Computed values

When lanthanum incorporated on the hafnium sublattice next to copper at an interstitial site in monoclinic HfO₂ (charge state -2) is calculated with r2SCAN meta-GGA, the Bader charge on a single Hf atom at 2.7 Å from the defect centre, the higher of 2 distinct values there is 2.57 e, the Bader partial charge q on one hafnium atom lying 2.8 Å from the defect center is 2.55 e, the Bader partial charge q on one oxygen atom lying 3.2 Å from the defect center is -1.28 e, the Bader partial charge q on one oxygen atom lying 3.3 Å from the defect center is -1.35 e, the Bader partial charge q on one oxygen atom lying 3.4 Å from the defect center is -1.35 e and the Bader partial charge q on one oxygen atom lying 3.5 Å from the defect center is -1.35 e.